Simulation summary

* Ti2Pd2GaBi (space group I-42d): r2SCAN+D3(BJ) average electron effective mass 0.87 m₀
* double half-Heusler Ti₂Ni₂InSb: r2SCAN+rVV10 (remark: doubtful) average electron effective mass 0.74 m₀
* tetragonal Cs₄BaSrCd₂As₄ (space group I4̄2m): HSE06 average electron effective mass 0.16 m₀
* monoclinic AuI (space group C2/m), freestanding sheet, 2 ML: HSE06+D3(BJ) average electron effective mass 1.19 m₀
* tetragonal K₂Li₃AgV₂O₈ (space group P4̄): HSE06 average electron effective mass 1.67 m₀
* Hf2ZrS4Se2 (space group C2), sheet, 1 layer: r2SCAN+D3(BJ) (remark: doubtful) average electron effective mass 0.45 m₀
* Ca2MgPAs (space group Cmc21): vdW-DF average electron effective mass 0.37 m₀
* monoclinic MgCdZn₄O₆ (space group C2/m): HLE16 average electron effective mass 0.27 m₀
* trigonal Al₆AsN₅ (space group P31m): r²SCAN average electron effective mass 0.29 m₀
* triclinic Cd₄Hf₃SnO₁₂ (space group P1̄): GGA-PBEsol average electron effective mass 0.27 m₀
* orthorhombic SrSn₂O₃ (space group Cmcm): vdW-DF2 average electron effective mass 0.33 m₀
* orthorhombic InAl₂AsSb₂ (space group Imm2): r2SCAN+rVV10 (remark: doubtful) average electron effective mass 0.09 m₀
* Sn₃Ge₃S₄Se₈, freestanding sheet: GGA-PBEsol average electron effective mass 0.37 m₀
* orthorhombic NaH₃O₂ (space group Pbca), freestanding sheet, 2 ML: MS1 average electron effective mass 0.71 m₀
* InBiS (space group C2/m), sheet, 3 layers: r2SCAN+D3(BJ)+SOC average electron effective mass 0.17 m₀
* monoclinic Zn₃SeTe₂ (space group Cc): LDA average electron effective mass 0.07 m₀
* tetragonal Be₂SnSiAs₄ (space group I4̄): GGA-PBEsol average electron effective mass 0.29 m₀
* Ag2HgGeS3Se (space group Cm): r²SCAN average electron effective mass 0.09 m₀
* Cd3Zn2SSe4 (space group R3m): r2SCAN+D4 average electron effective mass 0.12 m₀
* monoclinic In₂AlGaO₆ (space group Cm): r²SCAN average electron effective mass 0.28 m₀
* monoclinic ordered GaSe₀.₅S₀.₅ (space group Pm), freestanding sheet, thickness 1 layer: HSE12s (remark: doubtful) average electron effective mass 0.44 m₀
* Ge2PtS2Te2 (space group C2/m): BEEF-vdW (remark: doubtful: the gap is so narrow that the bands may be inverted) average electron effective mass 0.16 m₀
* monoclinic IrPS₃Se (space group C2/m): r2SCAN+D3(BJ)-ATM+SOC (remark: doubtful) average electron effective mass 0.87 m₀
* Cd6Zn6S9TeSe2 (space group P31m): GGA-PBEsol average electron effective mass 0.12 m₀
* Mg2SeTe (space group P4/mmm): mBEEF average electron effective mass 0.26 m₀
* monoclinic BaSeP₂O₈ (space group C2/m): BLYP+D3 (remark: doubtful) average electron effective mass 0.91 m₀
* triclinic TlHgInBr₃Cl₃ (space group P1): r²SCAN (remark: doubtful: two programs disagree under PBEsol) average electron effective mass 1.07 m₀
* rhombohedral InGa₃Sc₂N₆ (space group R3): GGA-PBEsol average electron effective mass 0.20 m₀
* Rb2PdCl3I (space group Amm2): WC (remark: doubtful) average electron effective mass 1.00 m₀
* trigonal SrH₂S₂ (space group P3̄m1), freestanding sheet, 2 ML: BEEF-vdW average electron effective mass 0.50 m₀
* TlCrVI6 (space group P312): TASK average electron effective mass 1.50 m₀
* monoclinic Pb₃GeSe₄ (space group Pm): r2SCAN+rVV10 (remark: doubtful) average electron effective mass 0.50 m₀